Simulation summary

Q: What does r2SCAN+rVV10 give for Fe(acac)3 adsorbed on α-cristobalite SiO2(101) with 4.9 single silanols per nm² (associative (non-dissociative) adsorption at 0.61 nm⁻²)?
A: The O-H(surf)···O hydrogen bond length (shortest, H···O) is 1.69 angstrom, the largest-magnitude change in Fe-O bond length on adsorption (signed) is 0.070 angstrom and the largest-magnitude change in C-O bond length on adsorption (signed) is 0.016 angstrom.

Task: estimate the HSE06 ΔSCF on r2SCAN+rVV10 geometries result for a C atom (in CH3AlCl; bonded to 3 H and Al) of the adsorbed product of the step N-H* + AlMe2Cl → N-AlMeCl* + CH4 on β-Si₃N₄(0001) (6.0 NH₂/nm², 6.0 NH/nm²) (surface coverage 0.67 nm⁻²) (remark: not checked against measurements; the product may have lower forms).
Answer: ΔBE(C 1s) vs. C bonded to 3 H and Al in AlMe2Cl(g) -2.58 eV

Task: estimate the DFT-r2SCAN result for an O atom (bonded to 3 In and 1 Ga; 3.36 Å from the defect) at interstitial H (charge -1; as a hydroxyl; nearest metals Ga at 2.3 Å, In at 2.4 Å, Ga at 2.6 Å, Zn at 2.6 Å and In at 2.6 Å) in amorphous In-Ga-Zn-O (In:Ga:Zn = 1:2:1) (remark: not checked against measurements; a learned potential made the glass; metals trap two of the electrons, and in HSE06 such forms are almost never as stable as charge +1; includes a lasting rearrangement of the glass; without the cell's charged background, about 0.2 eV higher per unit of positive charge; with the core hole its sign may differ).
Answer: initial-state contribution to the O 1s binding energy shift from the average over O atoms in the defect-free film 0.26 eV and O 1s BE shift (initial state only, same atom, defective minus pristine) 0.09 eV

Task: estimate the rev-vdW-DF2 result for CH on Te's site in free-standing monolayer 2H-MoTe2 (remark: a carrier spreads over the cell; a lower bound, as the guest's own compounds aren't counted; not checked against measurements).
Answer: formation energy of the neutral defect under Mo-rich conditions, with C from graphite and H from H₂ gas 1.53 eV and formation energy of the neutral defect under Te-rich conditions, with C from graphite and H from H₂ gas 1.79 eV

Q: What does r2SCAN with HSE06 band edges give for a Ta interstitial defect (Taᵢ) in rutile GeO₂ (μ_i = μ_i(pure element) for every species) (remark: a lower state may be missing; an unsure finite-size correction; not checked against measurements)?
A: The ΔH_f (E_F = E_VBM + E_g/2) is 0.74 eV and the equilibrium charge state for a mid-gap Fermi level is 5 e.

Q: What does transition-state theory on r2SCAN+rVV10 give for a Co adatom on Cu(110) (remark: this method missed its lab check on barriers)?
A: The per-path rate constant for hopping in the direction with the second-lowest barrier at 25 °C is 3.3e-13 s⁻¹, the per-path rate constant for hopping in the direction with the second-lowest barrier at 100 °C is 3.7e-08 s⁻¹, the per-path rate constant for hopping in the direction with the second-lowest barrier at 250 °C is 0.021 s⁻¹ and the per-path rate constant for hopping in the direction with the second-lowest barrier at 400 °C is 32 s⁻¹.

Q: What does DFT-r2SCAN give for the C-Sb pair (Cᵢ–Sb_Si) in diamond cubic Si in Fd3̄m (charge +1, Cs symmetry, local vibrational mode: the 3rd highest of 3, mostly of atoms other than the defect's C) (remark: less sure, as it changed much in a smaller cell)?
A: The harmonic vibrational frequency is 528 cm^-1.

Task: estimate the DFT (LDA) result for Sc-doped wurtzite AlN with Sc on 41.7% of cation sites, confined to alternate (0001) planes (Al₂₈Sc₂₀N₄₈ periodic cell, no epitaxial constraint, relaxed lattice).
Answer: longitudinal bulk acoustic wave velocity along the c axis, open circuit 8.31 km/s

Measurements on Pd2 Si1 (P-62m) find a work function of 5.1 eV (approximate mid-value of reported values).
Task: estimate the optB88-vdW//rev-vdW-DF2 result for a (101̄0) slab of Pd2 Si1 in P6̄2m (outer planes as cut: Pd/Si/Pd/Pd at depths of 0.0/0.4/0.7/1.9 Å) (remark: not checked against measurements).
Answer: workfunction 4.88 eV

Task: estimate the PBEsol + Boltzmann transport result for P-3m1 Pt2Al3(01-12) with one adsorbed Cl atom per cell (surface unit cell of area 151 Å²) (remark: the same calculation in r2SCAN missed its lab check on pure metals).
Answer: drift-momentum loss fraction 1 − p on electron scattering (specular = 0) 0.544, surface-scattering contribution to the resistivity–thickness product per surface, thick-film limit, averaged over current directions 15.54 μΩ cm nm, one surface's contribution to (ρ − ρ_0)d in a thick film with current along [21̄1̄0] 4.59 μΩ cm nm, one surface's contribution to (ρ − ρ_0)d in a thick film with current along [011̄1̄] 26.81 μΩ cm nm, per-defect diffuse scattering cross section 4.2 Å² and Δ(ρt) relative to the clean surface, per defect per nm² 1.21 μΩ cm nm

Task: estimate the optB88-vdW//r2SCAN+rVV10 result for tricarbonyl(trimethylenemethane)ruthenium adsorbed on a full inhibitor layer of methanesulfonic acid (bound by MeSO3H → CH3SO3* + ½ H2; 5.7 per nm²) on bare Ru(0001) (1.57 nm² cell) (remark: not checked against measurements).
Answer: molecular adsorption energy (negative if bound) -0.52 eV

Task: estimate the r2SCAN+rVV10 result for HCOOH adsorbate on a bare β-Ga₂O₃(010) slab (coverage 0.73 per nm², reacted: split into CHO2 (on Ga) and H (on O), 1 O-H bond opened) (remark: the surface is metastable, as it has a lower form; other products may be lower).
Answer: reactive adsorption energy E_ads vs. gas-phase adsorbate (more negative = stronger binding) -3.35 eV

Q: What does HSE06-D3(BJ)//r2SCAN+rVV10 give for the reaction O-H* + BCl3 → O-BCl2* + HCl (first ligand exchange) on hydroxylated α-Al₂O₃(0001) with 15.3 bridging OH/nm² (1.37 nm² supercell) (remark: not checked against measurements; other bonds change too)?
A: The E(separated products) − E(separated reactants) is -0.80 eV, the ΔE_rxn from the separated reactants to the adsorbed products, prior to desorption is -1.49 eV and the E_des of the gaseous product is 0.69 eV.

Task: estimate the RPBE result for a 4-atom Mo cluster on bare β-Mo2N(001) (lowest form found, unreacted with the surface) (remark: the same calculation in r2SCAN+rVV10 missed its lab check).
Answer: per-atom dissociation energy of the supported cluster into isolated adatoms 0.94 eV, formation energy per atom relative to the bulk metal 1.43 eV and binding energy per atom relative to free atoms (positive = bound) 4.22 eV

Task: estimate the TASK on r2SCAN+rVV10 geometries result for a metal–insulator–metal stack (P42/nmc ZrO₂ (100) film, CoSi₂ (001) electrodes with Si termination, short-circuited) (8 cation planes thick, clamped to the polar phase's lattice, pseudocubic indices, fourfold axis in the plane along the polar phase's long axis, fluorite-type CoSi2 strained to fit the film, abrupt single-domain model) (remark: the same calculation in HSE06 missed its lab check; the film's middle turned polar).
Answer: (φ_n,top + φ_n,bottom)/2 1.91 eV and Φ_Bp (mean of top and bottom interfaces) 3.19 eV

Task: estimate the r2SCAN ΔSCF result for an O atom (neighbours Ga at 1.80 Å (which has 4 O), Zn at 1.87 Å (4 O), Zn at 1.96 Å (3 O); 2.47 Å from the defect) at an O vacancy holding one H (charge +1; as H on metal; the missing O was bonded to 1 In, 1 Ga and 2 Zn; nearest metals In at 2.0 Å, Zn at 2.3 Å, Zn at 2.4 Å, Ga at 2.7 Å and Zn at 3.5 Å) in amorphous In-Ga-Zn-O (In:Ga:Zn = 1:1:2) (remark: not checked against measurements; a learned potential made the glass; includes a lasting rearrangement of the glass; without the cell's charged background, about 0.2 eV higher per unit of positive charge).
Answer: O 1s core-level shift (CLS) from the mean O binding energy in the pristine film 0.27 eV

Q: What does optB88-vdW//rev-vdW-DF2 give for SiCl₂OCH₃* → CH₃O* + SiCl₂* on Si-terminated NbSi₂(101̄2) (remark: not checked against measurements)?
A: The reaction energy relative to isolated adsorbed species, without coadsorbate interactions is 0.15 eV.

Task: estimate the DFT (LDA) result for ML SnSe (structure type: SnS) (+4% strain in the AC direction, ZZ lattice constant fixed, relaxed from a polar geometry) (remark: not checked against measurements).
Answer: calculated band gap E_g 0.70 eV

Q: What does r2SCAN+rVV10 give for a surface Si atom (bonded to 2 Si and 2 Ti, and to N of the adsorbate; 1.1 Å above the adsorbate-free surface's top heavy atom) beside reacted Sn(NMe2)4 (split into C2H6NSn (on Si and Ti), 2 × C2H6N (on Ti) and C2H6N (on Si)) on bare C54-TiSi2(001) (coverage 0.64 per nm²) (remark: the thin slab distorts; the surface is metastable, as it has a lower form; other products may be lower)?
A: The Si-Si bond length (min) is 2.36 angstrom, the d_max(Si–Si) is 2.45 angstrom, the min. Si-Ti bond distance is 2.63 angstrom, the length of the longest silicon–titanium bond is 2.80 angstrom and the r(Si_surf–N_ads) is 1.74 angstrom.

Task: estimate the DFT-PBEsol result for Sigma-3 (551̄)/(117)[11̄0] asymmetric tilt grain boundary in face-centered cubic Rh (remark: not checked against measurements).
Answer: ideal work of separation 4.68 J/m2

Q: What does r2SCAN+rVV10//rev-vdW-DF2 give for atomic I adsorbed on Ru/Si-terminated CsCl-type RuSi(110) (remark: the same calculation in rev-vdW-DF2 missed its lab check on binding energies)?
A: The Gibbs free energy change on adsorption (harmonic) at 200 °C and 10 Pa is -1.80 eV, the Gibbs free energy change on adsorption (harmonic) at 300 °C and 10 Pa is -1.59 eV and the Gibbs free energy change on adsorption (harmonic) at 400 °C and 10 Pa is -1.39 eV.

Task: estimate the PBEsol ΔSCF on r2SCAN+rVV10 geometries result for a C atom (bonded to O and 2 C, and to O of the surface) of intact adsorbed acetylacetone (enol) on (1̄11)-oriented monoclinic HfO₂ after surface hydroxylation (2.3 × 10¹⁴ terminal and 2.3 × 10¹⁴ bridging OH groups/cm²) (surface coverage 0.76 nm⁻²) (remark: not checked against measurements; at best metastable, as a reacted form is lower; a bond of the surface opens).
Answer: C 1s photoelectron peak shift on the binding-energy scale, measured from C bonded to O and 2 C in Hacac vapour with heavy neighbours 1.31, 1.38 and 1.49 Å away -0.05 eV

Q: What does HSE06 + Boltzmann transport with a constant relaxation time give for Lu1 Ni2 Si2 in I4/mmm (r2SCAN lattice parameters and atomic positions) (remark: the same calculation in r2SCAN missed its lab check on Hall coefficients for a constant mean free path)?
A: The weak-field ordinary Hall coefficient at 295 K with the magnetic field along the a axis is 1.08 ×10⁻¹⁰ m³/C, the ordinary weak-field Hall coefficient at 295 K with the field along the c axis (negative for electron-like carriers) is -1.05 ×10⁻¹⁰ m³/C and the ordinary ⟨R_H⟩ (295 K, B → 0, orientation average) is 0.370 ×10⁻¹⁰ m³/C.

Task: estimate the DFT-PBEsol result for Ni3 cluster adsorbed on monolayer WS₂ (unreacted with the surface) (remark: the same calculation in r2SCAN+rVV10 missed its lab check).
Answer: energy of the heaped or upright form less the flat-lying form 1.44 eV